Al(C2H5)3 on Al/Ni-terminated NiAl(110) with preadsorbed acac (1.2 nm⁻²), 1.64 nm² cell, acac: acetylacetonate | r²SCAN+rVV10//rev-vdW-DF2 (remark: the same calculation in rev-vdW-DF2 missed its lab check on clean surfaces; the clean surface's cell may differ in width) | ΔE_ads relative to the clean surface (positive = weaker adsorption) -0.01 eV
AlH(acac) adsorbed on Al/Cu-terminated θ-CuAl2(101), acac: acetylacetonate | rev-vdW-DF2 | shortest Al–Cu bond length between adsorbate and surface 2.41 Å | nearest-neighbor distance from adsorbate Al to surface Al 2.96 Å | shortest O–Al bond length between adsorbate and surface 1.92 Å | shortest C–Al bond length between adsorbate and surface 2.11 Å | length of the longest C-C bond within the adsorbed species 1.52 Å | length of the longest Al-O bond within the adsorbed species 1.86 Å
HfZrO4 in Pc, Si on Hf's site next to Si on Hf's site, polar orthorhombic phase, Hf and Zr in alternate (001) planes, charge +1, spin 1/2, about C1 symmetry, nucleus: Zr with 7 O at 2.04 to 2.33 Å, 2.33 Å from the atom with the most spin | PBEsol on HSE06 geometries (remark: a lower, rearranged state exists; the isotropic part lacks core polarization) | b(⁹¹Zr) (axial hf coupling, A∥ = a + 2b) 0.32 MHz
dissociation of adsorbed SiH(CH3)3 into adsorbed Si(CH3)3 and H on Cl-precovered Ru(0001) (5.9 Cl atoms per nm²), lateral cell area: 1.02 nm² | harmonic transition-state theory on optB88-vdW//rev-vdW-DF2 (remark: the same calculation in rev-vdW-DF2 missed its lab check on clean surfaces' barriers; may be too fast, as any rise to the separated fragments isn't counted) | log10 k_fwd (s⁻¹) at 200 °C 8.4 | log10 k_fwd (s⁻¹) at 300 °C 9.0 | log10 k_fwd (s⁻¹) at 400 °C 9.4
scission of Me-amd* into CH3NC(CH3)NCH2* and H* on the Cu(111) slab, Me-amd: N,N'-dimethylacetamidinate | RPBE//rev-vdW-DF2 (remark: not checked against measurements) | energy of reaction with all species adsorbed separately 0.85 eV
amorphous Sc2O3, one Ar atom, at one cell's bottleneck, in a ring of 4 Sc and 4 O atoms, centred 1.15 Å from the nearest atom of the undisturbed glass, closest contact Ar to O 2.44 Å | PBE0-D3(BJ) on r²SCAN+rVV10 geometries (remark: not checked against measurements; a learned potential made the glass; bonds of the glass change; a lower path may be missing) | energy barrier for permeation from the gas phase to the highest saddle point on the most favourable path through the glass 4.39 eV | diffusion barrier (highest point on the lowest-barrier path through the glass, relative to the lowest-energy site) 3.18 eV
wurtzite ZnO in P63mc, Cu on Zn's site next to S on O's site, charge +1, spin 1, about Cs symmetry, nucleus: O with 1 Cu at 1.90 Å and 3 Zn at 2.02 to 2.03 Å, 1.9 Å from the atom with the most spin | DD-PBE0 on HSE06 geometries | isotropic hyperfine interaction with the oxygen-17 nucleus -25.7 MHz | ¹⁷O dipolar hyperfine coupling T (A∥ = a_iso + 2T) -19.2 MHz | eQV_zz/h at the ¹⁷O nucleus -4.58 MHz | site spin magnetisation (Voronoi-cell integration) 0.246 electrons
o-HfO2 in No. 29, vacancy–carbon complex (V_{O}–C_{O}), q = -4, 3-coordinate O site, point group C1 | HSE06 at r²SCAN's lattice | average C–Hf bond length over 3 bonds to the defect C 2.076 Å
second transition state in the aqueous cleavage of the Ta-N bond of TaO(OH)2-NHTaO(OH)2 (a cluster model of the oxidised surface of a nitride of Ta) by F⁻, 3 further explicit waters, etchant at 1 mol/L, a path on which the metal first binds the new group; at this point: Ta-N breaks | ωB97M-V/SMD//B3LYP-D4 | Wiberg bond index of the Ta–N bond to the leaving group 0.06
amorphous ternary oxide containing indium and zinc in a mole ratio of 1 to 5, O atom (bonded to 2 In and 1 Zn; to 2 In and 2 Zn without the defect; 2.51 Å from the defect) at an O vacancy holding two H (charge +2; as one H on metal and a hydroxyl; the missing O was bonded to 2 In and 2 Zn; nearest metals Zn at 1.8 Å, In at 2.4 Å, In at 2.4 Å, Zn at 2.8 Å and Zn at 3.6 Å) | DFT-r2SCAN (remark: not checked against measurements; a learned potential made the glass; without the cell's charged background, about 0.2 eV higher per unit of positive charge; with the core hole its sign may differ) | O 1s binding energy shift without final-state effects, relative to the O average in the defect-free film 0.50 eV | ΔE_B(O 1s, initial state) with respect to the same site in the defect-free cell 0.42 eV
4H-SiC, substitutional mercury impurity at the silicon site, 4H polytype, charge -1, spin 1/2, on the hexagonal site of Si, about C1 symmetry, nucleus: Si with 4 C at 1.85 to 1.89 Å, 1.85 Å from the atom with the most spin | PBEsol on HSE06 geometries (remark: rough, as it's sensitive to the k-mesh; the isotropic part lacks core polarization) | isotropic part of the ²⁹Si hyperfine tensor 15.6 MHz | ²⁹Si dipolar hyperfine coupling T (A∥ = a_iso + 2T) -1.13 MHz
the reaction SiH3Cl* → SiH2Cl* + H* on Ni/Si-terminated NiSi(111) precovered with 6.9 Cl per nm², 1.16 nm² cell | harmonic transition-state theory on optB88-vdW//rev-vdW-DF2 (remark: the same calculation in rev-vdW-DF2 missed its lab check on clean surfaces' barriers; any barrier to entering the layer is left out) | log₁₀ of the reaction probability per gas-surface collision at 300 °C, without blocking by the layer -6.5
amorphous ternary oxide containing indium and gallium in a mole ratio of 1 to 1, In atom (neighbours O at 2.07, 2.08, 2.09 and 2.31 Å; H at 1.83 Å; nearest metal In at 3.28 Å; 1.83 Å from the defect) at an O vacancy holding one H (charge -1; as H on metal; the missing O was bonded to 3 In and 1 Ga; nearest metals Ga at 1.7 Å, In at 2.0 Å, In at 2.4 Å, In at 2.7 Å and In at 2.9 Å) | HSE06 on r²SCAN geometries (remark: such values missed their lab check, which had only other elements; a learned potential made the glass; the structure isn't a minimum in HSE06; it may ionize in a larger cell; metals trap two of the electrons, and in HSE06 such forms are almost never as stable as charge +1) | ¹¹⁵In quadrupole coupling C_Q (eQV_zz/h) -196 MHz | electric-field-gradient (EFG) asymmetry η 0.89
WN in Pm-3m, interstitial Br, Br takes a site of N and pushes that atom out, under 1 bar each of HBr and H2, if no compound forms | r²SCAN+rVV10 on rescaled r²SCAN geometries (remark: not checked against measurements; the lowest interstitial has a host atom off its site, which may take a high barrier to reach; in the undisturbed crystal it would dissolve less, bind to vacancies much more strongly and perhaps move faster; the small cell strains the interstitial, raising its energy) | common logarithm of the equilibrium Br-to-host atom ratio in solid solution at 100 °C -80.9 | common logarithm of the equilibrium Br-to-host atom ratio in solid solution at 400 °C -46.8 | common logarithm of the equilibrium Br-to-host atom ratio in solid solution at 800 °C -31.0
α-cristobalite SiO2(101) with 4.9 single Si-OH groups per nm², reaction O-GaEt2* + OH → O-GaEt(OH)* + Et (ligand's substitution by a radical; following O-H* + GaEt3 → O-GaEt2* + C2H6; the grafted Ga is bonded to one O and one OH of the surface), lateral cell area of 1.63 nm² | HSE06-D3(BJ)//r²SCAN+rVV10 (remark: not checked against measurements) | E(separated products) − E(separated reactants) -1.64 eV | E_rxn at the most stable site found (separated products vs. separated reactants) -1.82 eV | reaction energy to the adsorbed product state, referenced to the separated reactants, before desorption -1.95 eV | ΔE_des of the gaseous product 0.31 eV
Co in Fm-3m, in tension along [111], other stresses relaxed | DFT-PBEsol | strain perpendicular to both the pulling direction and [1-10] at 1% axial extension -0.2 % | strain perpendicular to both the pulling direction and [1-10] at 2.5% axial extension -0.5 % | strain perpendicular to both the pulling direction and [1-10] at 5% axial extension -0.9 % | strain perpendicular to both the pulling direction and [1-10] at 7.5% axial extension -1.3 % | strain perpendicular to both the pulling direction and [1-10] at 10% axial extension -1.6 %